First-principles data

crystal  space group  system  method  remark  formation energy [eV]
In2SeS  No. 160  neutral vacant In site (next to 1 In and 3 Se), relative to the pure elements, supercell of 28 atoms  PBE+rVV10L  doubtful: it includes the strain energy of another functional's geometry  2.35
Mg2STe  P3m1  neutral Te vacancy, 36-atom cell, from the pure elements  TPSS  doubtful: it includes the strain energy of another functional's geometry  2.64
InGaAs2  Pm  neutral As interstitial, 32-atom cell, from the pure elements  MACE-MPA-0 (machine-learned potential)  -  1.77
IrCo2  P-3m1  neutral Co vacancy, 27-atom cell, Ir-rich  MACE-MPA-0 (machine-learned potential)  not the ground state  1.86
InGa3Te2Se2  No. 156  neutral interstitial Ga, relative to the pure elements, supercell of 32 atoms  SevenNet-l3i5+D3(BJ) (machine-learned potential)  -  0.57
W4SeS7  -  neutral S vacancy (site 2 of 3) in a sheet, 36-atom cell, from the pure elements  PET-MAD-S 1.6+D3(BJ) (machine-learned potential)  -  3.31
LuBi2O4Cl  No. 123  neutral Bi antisite on the Lu site, relative to the pure elements, supercell of 32 atoms  MACE-MPA-0 (machine-learned potential)  -  6.53
Cu2InGaO4  C2/m  neutral In vacancy, 32-atom cell, from the pure elements  GGA-PBEsol  -  4.83
In2Si2O7  C2/m  neutral O vacancy (site 2 of 3), 33-atom cell, from the pure elements  GGA-PBE  doubtful  5.14
Mg2GaAl3O8  No. 1  neutral Ga antisite on the Al site (site 2 of 3), relative to the pure elements, supercell of 28 atoms  LDA  doubtful: it includes the strain energy of another functional's geometry  3.33
Al2SeS  No. 160  neutral vacant Al site (next to 1 Al and 3 Se), relative to the pure elements, supercell of 28 atoms  MACE-MPA-0+D3(BJ) (machine-learned potential)  -  1.83
CaAu5  F-43m  neutral Au vacancy (16-fold site), 24-atom cell, Ca-rich  MACE-MPA-0 (machine-learned potential)  -  -0.16
TiZrN2  No. 123  neutral B in an interstitial position, relative to the pure elements, supercell of 32 atoms  PET-OMAD-S (machine-learned potential)  -  4.09
V2Mo8Ge3Si3  C2  neutral Ge-on-Si antisite (next to 2 Ge and 8 Mo), 32-atom cell, from the pure elements  GGA-PBE  -  0.82
Hf2S  No. 194  neutral C in an interstitial position, Hf-rich case, periodic cell with 24 atoms  PET-MAD-S 1.6 (machine-learned potential)  -  -1.86
Pt2Si  No. 157  neutral vacant Si site (site 2 of 2), Si-rich case, periodic cell with 27 atoms  GGA-PBEsol  -  3.01
InGaN2  No. 160  neutral interstitial In, relative to the pure elements, supercell of 28 atoms  GGA-PBE  -  5.96
WMo3Se8  No. 187  neutral vacant Se site (site 3 of 4), relative to the pure elements, supercell of 36 atoms  r²SCAN+D3(BJ)  -  3.20
hexagonal close-packed Ir  -  neutral interstitial Ir, relative to the pure elements, supercell of 36 atoms  MEAM (force field)  -  18.00
LaYH6O6  No. 174  neutral interstitial O, relative to the pure elements, supercell of 28 atoms  GGA-PBEsol  -  0.34
SnGe  P-3m1  neutral B interstitial, 36-atom cell, Ge-rich  PET-OMat-S (machine-learned potential)  -  1.06
InGa5N6  P3m1  neutral N vacancy (site 1 of 6), 36-atom cell, from the pure elements  MACE-MPA-0 (machine-learned potential)  -  3.42
GaBN2  No. 156  neutral vacant N site (next to 3 B and 1 Ga), relative to the pure elements, supercell of 36 atoms  GGA-PBEsol  -  4.09
NaAgSe  P4/nmm  neutral Ag-on-Na antisite, 24-atom cell, from the pure elements  PET-MAD-S 1.6 (machine-learned potential)  -  1.69